First-principles data

Compound	Space group	Case	Functional	Remark	Result
orthorhombic ordered TaW0.5Mo0.5P2	Amm2	substitutional O on the P site (OP) (next to 1 Mo, 4 Ta and 1 W), 1-in-12 replacement	r2SCAN+D3(BJ)	-	density of states within about 0.4 eV of the Fermi level 0.366 states/eV per atom
HfAgGa2	P4/mmm	Pt substituting for Ag, 12.5% Pt	DFT (PBEsol)	-	density of states within about 0.4 eV of the Fermi level 0.371 states/eV per atom
trigonal PdTeSe	P3m1	substitutional P on the Se site (PSe) (site 1 of 3), 1-in-12 replacement	optB88-vdW	-	density of states within about 0.4 eV of the Fermi level 0.462 states/eV per atom
monoclinic ordered Hf1.5Ti1.5CN2	Cm	-	DFT (r2SCAN)	-	density of states within about 0.4 eV of the Fermi level 0.295 states/eV per atom
hexagonal Ba3C	P63/mcm	-	RPBE	-	density of states within about 0.4 eV of the Fermi level 0.961 states/eV per atom
hcp Ir	P63/mmc	neutral Ir interstitial, 36-atom cell	DFT (PBEsol)	-	density of states within about 0.4 eV of the Fermi level 1.115 states/eV per atom
TaWS2Se2	P3m1	neutral Ta-on-W antisite, 24-atom cell	DFT (r2SCAN)	doubtful	density of states within about 0.4 eV of the Fermi level 0.442 states/eV per atom
TaSiC2	P3m1	-	AM05	-	density of states within about 0.4 eV of the Fermi level 0.286 states/eV per atom
cubic PdSe2	Pa-3	-	WC	-	density of states within about 0.4 eV of the Fermi level 0.566 states/eV per atom
pyrite-type NiS2	Pa-3	Se substituting for S, 6.25% Se	DFT (PBEsol)	-	density of states within about 0.4 eV of the Fermi level 0.702 states/eV per atom
tetragonal ordered Zr0.4Ti0.6N	I4/mmm	substitutional C on the N site (CN) (next to 1 Ti and 5 Zr), with 10% carbon	DFT (LDA)	-	density of states within about 0.4 eV of the Fermi level 0.405 states/eV per atom
B2 TiRu	-	neutral Ti-on-Ru antisite (TiRu), 32-atom supercell	revTPSS	-	density of states within about 0.4 eV of the Fermi level 0.473 states/eV per atom
LiMoC2	R-3m	Ti substituting for Mo, 1 in 7	DFT (r2SCAN)	doubtful: the cells may differ in a second way, such as a distortion that only some of them made, so their differences needn't come from the stated change	density of states within about 0.4 eV of the Fermi level 0.412 states/eV per atom
monoclinic Si7C3	Cm	neutral Si-site vacancy (VSi) (site 7 of 7), 30-atom supercell	DFT (PBE)	-	density of states within about 0.4 eV of the Fermi level 0.190 states/eV per atom
tetragonal Ba2FeTaO6	P4/mmm	substitutional H on the O site (HO) (next to 2 Fe), with 16.7% hydrogen	WC	-	density of states within about 0.4 eV of the Fermi level 0.286 states/eV per atom; spin polarisation near the Fermi level -68.85 %
trigonal Ge2SiC	P3m1	neutral Si-on-Ge antisite (SiGe) (next to 3 C and 1 Si), 36-atom supercell	DFT (PBE)	-	density of states within about 0.4 eV of the Fermi level 0.161 states/eV per atom
trigonal Au3Bi3In2Sn	P3m1	-	PBE+D3(BJ)	-	density of states within about 0.4 eV of the Fermi level 0.407 states/eV per atom
3R-NbS2	-	-	r2SCAN+rVV10	doubtful	density of states within about 0.4 eV of the Fermi level 0.661 states/eV per atom
C15 HfZn2	-	substitutional Zr on the Hf site (ZrHf), 1-in-8 replacement	DFT (PBEsol)	-	density of states within about 0.4 eV of the Fermi level 0.927 states/eV per atom
hexagonal Th5Bi3	P63/mcm	substitutional Sn on the Bi site (SnBi), with 8.33% tin	r2SCAN+SOC	-	density of states within about 0.4 eV of the Fermi level 1.020 states/eV per atom
trigonal SnSi2Ge3	P3m1	-	optB88-vdW	-	density of states within about 0.4 eV of the Fermi level 0.086 states/eV per atom
trigonal TaWSe2Te2	P3m1	substitutional S on the Te site (STe) (next to 3 Ta), 1-in-8 replacement	PBE+D3(BJ)	doubtful	density of states within about 0.4 eV of the Fermi level 0.416 states/eV per atom
trigonal CoNi2Si6	P-3m1	neutral Ni-site vacancy (VNi), 36-atom supercell	DFT (PBE)	-	density of states within about 0.4 eV of the Fermi level 0.254 states/eV per atom
Si8C7Ge	Pm	In substituting for Si (site 1 of 8), 1 in 16	DFT (PBE)	-	density of states within about 0.4 eV of the Fermi level 0.016 states/eV per atom
monoclinic ordered TaMoS2.5Te1.5	Cm	-	PBE+D3(BJ)	doubtful: the average over energy may be far from the value at the Fermi level itself, and can even change the other way	density of states within about 0.4 eV of the Fermi level 0.451 states/eV per atom
rhombohedral PtAuSn4	R-3m	-	RPBE	doubtful	density of states within about 0.4 eV of the Fermi level 0.484 states/eV per atom
GeSi3C3Sn	P3m1	-	DFT (PBEsol)	-	density of states within about 0.4 eV of the Fermi level 0.137 states/eV per atom
Cs3KTa2Cl12	P-4m2	-	DFT (PBE)	doubtful: the average over energy may be far from the value at the Fermi level itself, and can even change the other way	density of states within about 0.4 eV of the Fermi level 0.559 states/eV per atom
hexagonal TaMoTe4	P-6m2	neutral Ta-on-Mo antisite (TaMo), 24-atom supercell	vdW-DF-C09	doubtful	density of states within about 0.4 eV of the Fermi level 0.578 states/eV per atom
hexagonal AlZn	P-6m2	substitutional In on the Al site (InAl), 1-in-18 replacement	DFT (PBEsol)	doubtful	density of states within about 0.4 eV of the Fermi level 0.324 states/eV per atom
orthorhombic CoAgCu2	Pmm2	-	DFT (PBEsol)	-	density of states within about 0.4 eV of the Fermi level 0.848 states/eV per atom; spin polarisation near the Fermi level -61.67 %; largest spin moment on one atom 1.580 μB
cubic OsO3	Pm-3m	substitutional H on the O site (HO), 1-in-24 replacement	DFT (r2SCAN)	doubtful	density of states within about 0.4 eV of the Fermi level 0.393 states/eV per atom